Calculations on amorphous Se-Sb (25 at.% Sb, balance Se) with a learned potential yield a mass density (ρ) of 4.965 g/cm3 and a total atomic number density of 33.34 atoms/nm³.
With HSE06, we obtain for amorphous aluminum silicon lanthanum oxynitride (Si/(Al+Si+La) = 0.38, La/(Al+Si+La) = 0.12, N/(N+O) = 0.11) (remark: a learned potential made the glass) a computed band gap including tail states of 4.74 eV.
Calculations on amorphous As23Sb19Se58 with r2SCAN+rVV10 (remark: a learned potential made the glass) yield a mass density (ρ) of 4.819 g/cm3, a modulus of elasticity of 17.0 GPa, a mean coordination number of 2.50, an average bond length of 2.536 angstrom and an energy of formation from the elements of -0.105 eV per atom.
Calculations on amorphous aluminum silicon yttrium oxynitride (Si/(Al+Si+Y) = 0.24, Y/(Al+Si+Y) = 0.13, N/(N+O) = 0.41) with r²SCAN (remark: a learned potential made the glass) yield a dielectric constant κ (static) of 10.5.
Calculations on amorphous silicon yttrium calcium strontium oxynitride (Y/(Si+Y+Ca+Sr) = 0.34, Ca/(Si+Y+Ca+Sr) = 0.07, Sr/(Si+Y+Ca+Sr) = 0.06, N/(N+O) = 0.17) with r²SCAN (remark: a learned potential made the glass) yield a dielectric constant κ (static) of 10.8.
With r2SCAN+rVV10, we obtain for amorphous La47Ti38Nb15 oxide (remark: a learned potential made the glass) a mass density (ρ) of 5.321 g/cm3, a modulus of elasticity of 103 GPa, a mean coordination of the cations of 6.51, an average bond length of 2.251 angstrom and an energy of formation from the elements of -3.52 eV per atom.
With r2SCAN+rVV10, we obtain for amorphous Si67N18O10B5 at 2.483 g/cm³ (remark: a learned potential made the glass) a modulus of elasticity of 129 GPa, an average bond length of 2.067 angstrom, an energy of formation from the elements of -0.530 eV per atom and a hydrostatic pressure of 0.67 GPa.
With r²SCAN, we obtain for amorphous As₀.₀₆Sb₀.₃₈Te₀.₂Se₀.₃₆ (remark: a learned potential made the glass) a dielectric constant κ (static) of 34.6.
With r2SCAN+rVV10, we obtain for amorphous Ti78Zr22 oxide (remark: a learned potential made the glass) a mass density (ρ) of 4.304 g/cm3, a modulus of elasticity of 127 GPa, a mean coordination of the cations of 5.92, an average bond length of 1.992 angstrom and an energy of formation from the elements of -3.38 eV per atom.
Calculations on amorphous Ge₀.₁₅S₀.₈₅ with r2SCAN with HSE06's shift (remark: a learned potential made the glass; this method failed a lab check: Tauc gap, between like materials) yield a computed optical gap E_opt from Tauc extrapolation of 2.46 eV.
With r²SCAN, we obtain for amorphous Ta58Zn31Ti11 oxide (remark: a learned potential made the glass) a dielectric constant κ (static) of 19.3.
With r2SCAN+rVV10, we obtain for amorphous silicon-boron-nitrogen-hydrogen (52 at.% Si, 7 at.% B, 23 at.% N and 18 at.% H, density 2.011 g/cm³) (remark: a learned potential made the glass) a modulus of elasticity of 89.1 GPa, an average bond length of 2.042 angstrom, an energy of formation from the elements of -0.268 eV per atom and a hydrostatic pressure of -1.9 GPa.